First-principles data

HSE06 + SOC predicts that conduction electrons in high-temperature clinoenstatite (MgSiO3) (C2/c) has a S (600 K, doping 1e+18 cm⁻³) of -477 μV K⁻¹, a S (600 K, doping 1e+19 cm⁻³) of -282 μV K⁻¹ and a S (600 K, doping 1e+20 cm⁻³) of -112 μV K⁻¹.
r2SCAN + SOC predicts that conduction electrons in ordered HgSe0.25S0.75 (Pmn2_1) (remark: The undoped crystal's own electrons and holes change the coefficient by 10 μV/K or more up to 10¹⁸ per cm³ at 300 K, up to 10¹⁹ at 600 K and up to 10¹⁹ at 900 K, and the second set's often at heavier doping and lower temperature too. Those values hang on the overlap, and on giving electrons and holes the same relaxation time. r2SCAN can close a real gap) has a S (600 K, doping 1e+18 cm⁻³) of -63 μV K⁻¹ and a S (600 K, doping 1e+19 cm⁻³) of -76 μV K⁻¹.
HSE06 + SOC predicts that holes in Ba2Bi2S5 (C2/m) has a S (600 K, doping 1e+18 cm⁻³) of 628 μV K⁻¹, a S (600 K, doping 1e+19 cm⁻³) of 432 μV K⁻¹, a S (600 K, doping 1e+20 cm⁻³) of 248 μV K⁻¹ and a S (600 K, doping 1e+21 cm⁻³) of 119 μV K⁻¹.
r2SCAN + SOC predicts that holes in beta-quartz SiO2 has a S (600 K, doping 1e+18 cm⁻³) of 851 μV K⁻¹, a S (600 K, doping 1e+19 cm⁻³) of 653 μV K⁻¹, a S (600 K, doping 1e+20 cm⁻³) of 455 μV K⁻¹ and a S (600 K, doping 1e+21 cm⁻³) of 257 μV K⁻¹.